Within DFT-r2SCAN, the (101) surface of BaLa2Ta2N6 (I4/mmm) (ending in TaN over N) is found to have a surface energy of 1.05 J/m2. a (001)-oriented orthorhombic manganese monoboride surface (Cmcm) (outermost layer MnB, subsurface MnB) was studied in DFT-r2SCAN, where its surface energy equals 2.89 J/m2.